r2SCAN run on Ti2CoNiRh2Al2 (P-4m2, no. 115) finished: per-atom electron population of the occupied Ti(3d) states = 2.8, occupied Ti 3d band center relative to the Fermi level = -2.75 eV, per-atom electron population of the occupied Co(3d) states = 7.8, occupied Co 3d band center relative to the Fermi level = -2.44 eV, per-atom electron population of the occupied Ni(3d) states = 8.9, occupied Ni 3d band center relative to the Fermi level = -2.32 eV
r2SCAN run on Na4P3 (Cmcm, no. 63) finished: per-atom electron population of the occupied P(3p) states = 4.1, occupied P 3p band center relative to the Fermi level = -2.71 eV
r²SCAN+rVV10 run on Ag8SiTe6 (Pmn21, no. 31) finished: per-atom electron population of the occupied Ag(4d) states = 9.9, mean energy of the filled silver 4d states measured from the valence band edge = -4.10 eV, per-atom electron population of the occupied Si(3p) states = 2.5, per-atom electron population of the occupied Te(5s) states = 1.8, mean energy of the filled tellurium 5s states measured from the valence band edge = -11.38 eV, per-atom electron population of the occupied Te(5p) states = 4.6
r²SCAN+rVV10 run on KIn2AcBr6 (R3) finished: per-atom electron population of the occupied Ac(5f) states = 0.4, mean energy of the filled actinium 5f states measured from the valence band edge = -2.05 eV, per-atom electron population of the occupied Br(4p) states = 5.4, mean energy of the filled bromine 4p states measured from the valence band edge = -2.13 eV